Q: What does LAK on r2SCAN geometries give for an In atom (bonded to 5 O; to 6 O without the defect; 2.55 Å from the defect) at interstitial H (charge -1; as a hydroxyl; nearest metals In at 2.6 Å, In at 2.6 Å, In at 2.8 Å, In at 2.9 Å and In at 3.0 Å) in amorphous mixed oxide of indium, gallium and zinc in the atomic proportions 10:1:1 (remark: such values missed their lab check, which had only other elements; a learned potential made the glass; it may ionize in a larger cell; metals trap two of the electrons, and in HSE06 such forms are almost never as stable as charge +1; includes a lasting rearrangement of the glass)?
A: The quadrupole coupling C_Q of ¹¹⁵In is -139 MHz.

Q: What does transition-state theory with Eckart tunneling on ωB97M-V//ωB97X-D3(BJ) give for the gas-phase ligand exchange SiCl(CH3)3 + Zn(C2H5)2 → Si(CH2CH3)(CH3)3 + Zn(C2H5)Cl (remark: not checked against measurements)?
A: The log10 of the reaction probability per collision (100 °C, high-pressure limit) is -24.5, the log10 of the reaction probability per collision (200 °C, high-pressure limit) is -20.8, the log10 of the reaction probability per collision (300 °C, high-pressure limit) is -18.3 and the log10 of the reaction probability per collision (400 °C, high-pressure limit) is -16.5.

Q: What does ωB97M-V without VV10//ωB97X-D3(BJ) give for gaseous AlH(NiPr2) (name: (diisopropylamido)hydridoaluminium)?
A: The dipole moment is 1.28 D.

Task: estimate the PBE0-D3(BJ)/SMD//B3LYP-D4 with 12 explicit outer waters result for the complexation equilibrium [Ru(H2PO4)(H2O)5]²⁺ + H2PO4⁻ ⇌ [Ru(H2PO4)2(H2O)4]⁺ + H2O in water (ligand, in any protonation state: phosphate) (remark: the same calculation in ωB97M-V/SMD missed its lab check; the method's mean absolute error on like measurements is 2.2 log units).
Answer: log10 of the binding constant at 25 °C 2.1

Task: estimate the scalar-relativistic r2SCAN result for an isolated neutral F–Br atom pair (lowest electronic state found, relative to the separated-atom limit) (remark: not checked against measurements).
Answer: interaction energy (1.6 Å apart) -2.259 eV

Q: What does CCSD(T)//ωB97X-D3(BJ) give for the gas-phase ion-pair formation e⁻ + ZnCl(OSiH3) → ZnCl⁻ + SiH3O⁺ (rearranged) + e⁻ (remark: not checked against measurements)?
A: The thermochemical threshold energy at 0 K is 8.61 eV.

Task: estimate the r²SCAN result for Fe on Ga's site in InGaZnO4 (P2/m) (with its cations ordered, net spin 4 μB at charge +1 and 5 μB at charge 0) (remark: such energies were too low in their lab check).
Answer: vertical emission energy if radiative (electron capture at charge +1) 0.39 eV and vertical photoionization energy (hole release from charge +1) 1.40 eV

Q: What does PBEsol on r2SCAN geometries give for substitutional Se solute on the N site at the (0001) growth fault (I1) in AlN (P63mc) (in the q = +1 charge state) (remark: not checked against measurements)?
A: The segregation energy (on the site nearest the fault plane, negative if bound, from the side of the polar fault on which the guest's energy is lower) is -0.016 eV and the segregation energy (on the lowest site near the fault, negative if bound, from the side of the polar fault on which the guest's energy is lower) is -0.029 eV.

Q: What does PBEsol ΔSCF on r2SCAN+rVV10 geometries give for a C atom (bonded to 2 H, C and Ga; one of 3 alike) of intact adsorbed GaEt3 on Si3N4(0001) (β phase, NH2: 6.0 nm⁻², NH: 6.0 nm⁻²) (adsorbed at an areal density of 0.67/nm²) (remark: its lab check passed, but had no case like this)?
A: The core-level C 1s binding energy (from the vacuum level of the adsorbate-free surface, calibrated to one measured line) is 287.41 eV.

Task: estimate the HSE06 on r2SCAN+rVV10 geometries result for polar orthorhombic ZrO2 with Ge substituting for 6.25% of the cations (biaxially strained (-1%) (001) film, single Zr30Ge2O64 SQS, coherent polarization reversal by exchange of the polar and nonpolar spacer layers) (remark: not checked against measurements).
Answer: switching barrier 17.8 meV per formula unit

Task: estimate the HSE06 on r2SCAN+rVV10 geometries result for wurtzite AlN with Zn on 8.33% of the cation sites and Zr on 8.33% of the cation sites ((0001) film at +2% biaxial strain, one quasi-random Al40Zn4Zr4N48 cell) (remark: this method missed its lab check).
Answer: computed band gap (counting any defect levels) 3.5 eV

Task: estimate the PBEsol on HSE06 geometries result for the H-Fe pair (H_i–Fe_Ga) in GaN (charge +1, spin 5/2, about C3v symmetry, nucleus: N with 1 H at 1.01 Å and 3 Ga at 1.95 Å, 3.06 Å from the atom with the most spin).
Answer: isotropic ¹⁴N hyperfine coupling a 0.68 MHz, axial ¹⁴N hyperfine coupling b (A∥ = a + 2b) 0.48 MHz, quadrupole coupling eQVzz/h of ¹⁴N 1.31 MHz and net spin on the atom (in its Voronoi cell) 0.027 electrons

Q: What does r2SCAN on r2SCAN+rVV10 geometries give for one Kr atom in amorphous carbon-doped silicon oxide (SiCOH) with a methyl/Si molar ratio of one third (represented by Si30C10O55H30) (single-cell bottleneck, center-to-nearest-atom distance 1.23 Å in the pristine glass, closest approach 2.73 Å between Kr and H) (remark: not checked against measurements; the glass is a bond-switching model)?
A: The barrier to permeation (highest point of the easiest path through the glass, relative to the free gas) is 0.98 eV and the barrier to diffusion (highest point of the easiest path through the glass, relative to the lowest site) is 1.07 eV.

Q: What does DLPNO-CCSD(T)/CBS//B3LYP-D4 plus ωB97M-V/SMD solvation give for the reaction of aqueous HF with GeH(SiH3)F-H (a cluster model of SiGe) that breaks the Ge-H bond (3 additional explicit H₂O, etchant at 1 mol L⁻¹, associative reaction path) (remark: this method missed its lab check)?
A: The Gibbs energy of the reactant complex relative to the separated reactants (25 °C) is 28.3 kJ/mol, the Gibbs energy of the intermediate relative to the separated reactants (adduct, 25 °C) is 59.8 kJ/mol, the Gibbs energy of the second transition state relative to the separated reactants (Ge-H breaks and 2 H transfers, 25 °C) is 146.5 kJ/mol and the Gibbs energy of the product complex relative to the separated reactants (25 °C) is 4.7 kJ/mol.

Q: What does LAK + Landauer transport give for the Σ41 (540)[001] symmetric tilt grain boundary in bcc Mo (remark: the same calculation in r2SCAN missed its lab check)?
A: The specific resistance is 0.552 fΩ m², the mean electron reflection probability is 38.4 % and the Landauer conductance per area is 0.6950 ×10¹⁵ S/m².

Task: estimate the scalar-relativistic MP2 result for an isolated neutral He–Na atom pair (lowest electronic state found, relative to the separated-atom limit) (remark: not checked against measurements).
Answer: interaction energy (1.2 Å apart) 4.348 eV, interaction energy (1.3 Å apart) 2.864 eV, interaction energy (1.4 Å apart) 1.921 eV, interaction energy (1.5 Å apart) 1.321 eV, interaction energy (1.6 Å apart) 0.939 eV and interaction energy (1.8 Å apart) 0.531 eV

Q: What does r2SCAN+rVV10 give for wurtzite GaN with Sc on 16.7% of the cation sites ((0001) film at +1% biaxial strain, one quasi-random Ga40Sc8N48 cell, uniform polarization reversal through the layered hexagonal structure) (remark: this method missed its lab check; real films switch at far lower fields)?
A: The intrinsic coercive field from the path's steepest slope (forward) is 31.5 MV/cm and the intrinsic coercive field from the path's steepest slope (backward) is 31.7 MV/cm.

Q: What does r2SCAN+rVV10 give for tetragonal (P42/nmc) Hf0.5Zr0.5O2 doped with Mo on 12.5% of the cation sites and charge-compensating vacancies on 6.25% of the cation sites (zero stress, one Zr14Hf12Mo4O64 special quasirandom structure (SQS)) (remark: this method missed its lab check; the tetragonal cell is distorted, and is tetragonal only on average)?
A: The energy relative to the polar Pca21 phase is -27.8 meV per formula unit.

Q: What does r²SCAN give for wurtzite GaN with B on 16.7% of the cation sites ((0001) film at -2% biaxial strain, one quasi-random Ga40B8N48 cell, uniform polarization reversal through the layered hexagonal structure) (remark: the same calculation in r2SCAN+rVV10 missed its lab check; real films switch at far lower fields)?
A: The intrinsic coercive field from the path's steepest slope (forward) is 43.1 MV/cm and the intrinsic coercive field from the path's steepest slope (backward) is 40.7 MV/cm.

Q: What does harmonic transition-state theory on RPBE//rev-vdW-DF2 give for Ta(NH3)I* decomposition to TaI* and NH3* over the N-terminated (10-11) facet of epsilon-TaN?
A: The log10 of the forward rate constant in s⁻¹ (200 °C) is 6.1, the log10 of the forward rate constant in s⁻¹ (300 °C) is 7.1, the log10 of the forward rate constant in s⁻¹ (400 °C) is 7.8 and the log10 of the backward rate constant in s⁻¹ (300 °C, per site at unit coverages) is 4.1.

Q: What does rev-vdW-DF2//r2SCAN+rVV10 give for MeSH adsorbed on amorphous SiO2 with 4.1 F per nm² (adsorbed without dissociation, 0.69/nm²) (remark: not checked against measurements; one small patch, and a learned potential made the glass; the surface is metastable, as it has a lower form)?
A: The adsorption energy (negative if bound) is -0.34 eV.

Task: estimate the r2SCAN with semicore states result for an O atom (bonded to 3 Ga at 1.85 to 1.93 Å) in amorphous gallium-zinc oxide (2:1 Ga:Zn) (quenched, defect-free, sample ID 2) (remark: such values missed their lab check; a learned potential made the glass).
Answer: quadrupole coupling C_Q of ¹⁷O 6.32 MHz

Task: estimate the r2SCAN+rVV10 result for bulk tetragonal (P42/nmc) ZrO2 (clamped to the polar phase's lattice in its (100) plane, pseudocubic indices, fourfold axis in the plane along the polar phase's long axis) (remark: not checked against measurements).
Answer: edge a of its 12-atom cell 5.269 Å, edge b of its 12-atom cell 5.059 Å and edge c of its 12-atom cell 5.077 Å

Task: estimate the ωB97M-V//ωB97X-D3(BJ) result for gaseous SnMe3I (name: iodotrimethyltin) (remark: not checked against measurements).
Answer: vertical ionization energy 8.94 eV, adiabatic ionization energy 8.57 eV and adiabatic electron affinity 0.53 eV

Task: estimate the rev-vdW-DF2 result for Ti(CH3CH(CH3)O)4 adsorbed on Al-terminated Al3Ti(110).
Answer: zero-point energy change on adsorption 0.04 eV, net Bader charge on the adsorbate -1.96 e, work function change on adsorption (one adsorbate per 1.87 nm²) -1.04 eV and highest harmonic wavenumber of the adsorbate 3034 cm-1

Q: What does HISS give for the O-site F dopant in amorphous InGaZnO (In/Ga/Zn = 1/3/2) (O site, d(Ga–O) = 1.85, 1.87, 1.89 Å in the defect-free cell) (remark: a learned potential made the glass; not checked against measurements; one site in one model)?
A: The reaction energy of filling the O vacancy (negative if favourable) (from ½F2, charge 0 when empty and +1 when filled, Fermi level at the conduction band minimum) is -3.20 eV and the reaction energy of filling the O vacancy (negative if favourable) (from ½F2, charge +2 when empty and +1 when filled, Fermi level at the conduction band minimum) is -3.47 eV.

Q: What does r2SCAN ΔSCF give for a Hf atom (bonded to 6 O at 2.01 to 2.66 Å and 1 W at 2.92 Å; 2.5 Å into the amorphous HfO2 from the electrode's outer plane) in a stack of W(110)–amorphous HfO2–W(110) junction with O added at an areal density of 6.2 nm⁻² (remark: atoms' shifts narrowly missed their lab check; one small model of the interface; the stack has a lower, rebuilt form; a final state screened by an electron from the metal, up to 1 eV under the poorly screened one; the oxide's binding energies are probably too high)?
A: The difference of the Hf 4f binding energy from that of gaseous HfF4 (the solid's counted from the Fermi level, and the gas's from the vacuum level) is -8.96 eV.

Q: What does ωB97M-V/SMD//B3LYP-D4 give for the aqueous cleavage of the Si-O bond of SiF3-OSi(CH3)3 (a cluster model of a silylated oxide or low-k film) by acid hydrolysis with H3O⁺ (3 additional explicit H₂O, etchant at 1 mol L⁻¹, associative reaction path) (remark: this method missed its lab check; no saddle was found, so a constrained structure stands in for it)?
A: The electronic energy of the first transition state relative to the separated reactants (Si-O forms) is -10.5 kJ/mol.

Task: estimate the rev-vdW-DF2 result for the reaction Ni(C2H5)Cl* → Ni(C2H4)Cl* + H* on Al/Ni-terminated NiAl(110) (remark: this method puts whole depositions too far uphill).
Answer: reaction energy (each species adsorbed separately) -0.17 eV

Q: What does ωB97M-V//ωB97X-D3(BJ) give for gaseous LaOF (name: fluorooxolanthanum) (remark: not checked against measurements)?
A: The vertical ionization energy is 8.81 eV, the adiabatic ionization energy is 8.44 eV and the vertical electron affinity is 0.73 eV.

Q: What does a collision-limit estimate on ωB97M-V//PBE0-D3(BJ) with Lindemann falloff give for the gas-phase reaction Rh(CH2CHCHCH2)Cp → Rh(CH2CHCHCH2) + Cp (remark: not checked against measurements; unsure, as CCSD(T) disagrees)?
A: The log10 of an upper bound on the rate constant in s⁻¹ (300 °C, in 100 Pa of N2) is -17.2.

Q: What does scalar-relativistic Hartree-Fock give for an isolated pair of neutral Ge and In atoms (lowest electronic state found, head-on collision, by centre-of-mass energy) (remark: not checked against measurements)?
A: The distance of closest approach (at 1 eV) is 2.077 Å, the distance of closest approach (at 3 eV) is 1.937 Å, the distance of closest approach (at 10 eV) is 1.683 Å, the distance of closest approach (at 30 eV) is 1.406 Å, the distance of closest approach (at 100 eV) is 1.125 Å and the distance of closest approach (at 300 eV) is 0.893 Å.